Simulation summary

elementary step C2H4* + O* → CH2CH* + OH* on Mo(321); harmonic transition-state theory on RPBE//rev-vdW-DF2; log10 of the site-normalized forward rate constant in s⁻¹ at unit coverages, 200 °C: 0.3; log10 of the site-normalized forward rate constant in s⁻¹ at unit coverages, 300 °C: 2.6; log10 of the site-normalized forward rate constant in s⁻¹ at unit coverages, 400 °C: 4.1; log10 of the site-normalized backward rate constant in s⁻¹ at unit coverages, 300 °C: 3.4
bond scission in cyclo[C(C(C)(CH3))CHCHC(CH3)CHCH]* that forms cyclo[C(C(C)(CH3))CHCHC(CH2)CHCH]* and an adatom of H on Ru(0001); harmonic transition-state theory on rev-vdW-DF2 (remark: this method missed its lab check on barriers); log10(kf/s⁻¹) at 200 °C: 8.1; log10(kf/s⁻¹) at 300 °C: 8.9; log10(kf/s⁻¹) at 400 °C: 9.4; log10 of the site-normalized backward rate constant in s⁻¹ at unit coverages, 300 °C: 5.6